DFT results

| Formula | Symmetry | Case | Method | Remark | Result |
|---|---|---|---|---|---|
| WVO4 | Cmmm | (010) surface, 13.7 Å film | WC | doubtful: it includes the strain energy of another functional's geometry | surface energy σ 0.91 J/m² |
| HAlSe2 | Pnma, #62 | - | r2SCAN meta-GGA | - | computed maximum bandgap in the neighbourhood of the Fermi energy 2.597 eV; computed gap between the highest occupied and lowest unoccupied levels 2.597 eV |
| CoPdNi2 | C2/m, #12 | (010) slab, 6.5 Å slab | EAM (force field) | - | surface energy σ 1.93 J/m² |
| ScCu2N2Cl | P-6m2, #187 | (11-20) slab, 4.8 Å slab | r2SCAN meta-GGA | - | surface energy σ 0.70 J/m² |